With ωB97M-V//ωB97X-D3(BJ), we obtain for the gas-phase dissociative electron attachment e⁻ + WO2H(OiPr) → WO2(OiPr)⁻ + H (remark: not checked against measurements) a 0 K thermochemical threshold energy of 1.36 eV.